| crystal | space group | functional | result |
|---|---|---|---|
| KCuMoCl6 | C2/c | r2SCAN+U+rVV10 | electron effective mass along [010] 15 m0; conduction-band effective mass along the [101] axis 38 m0 |
| Mg4Mn5Te3O18 | C2/c | r2SCAN+U | electron effective mass along [010] 0.38 m0; electron effective mass m_e* at 11° from the (001) normal 0.41 m0; electron effective mass along a direction 11° from [100] 0.42 m0 |
| Th4PaO10 | I4/m | r2SCAN | in-plane (ab) electron effective mass 4.5 m0; electron mass parallel to the c-axis 2.7 m0 |
| CdPuCl6 | C2/m | r2SCAN+rVV10 | effective mass m_n* for electrons 3° away from [10−1] 5.7 m0; effective mass m_n* for electrons 3° away from [101] 12 m0 |
| Sc2InIO8 | Cmmm | r2SCAN | conduction-band effective mass along a 0.47 m0; electron effective mass along [010] 0.54 m0; electron mass parallel to the c-axis 0.72 m0 |
| RbPuO(AsO4) | C2/c | r2SCAN | electron mass parallel to the c-axis 1.4 m0 |
| Rb3HoSc2Te6 | C2/m | r2SCAN+rVV10 | electron effective mass along [010] 0.54 m0; electron effective mass along a direction 2° from [100] 0.55 m0; electron effective mass m_e* at 2° from the (001) normal 1.0 m0 |
| AgWAsO6 | P-31c | r2SCAN | in-plane (ab) electron effective mass 0.47 m0; electron mass parallel to the c-axis 4.1 m0 |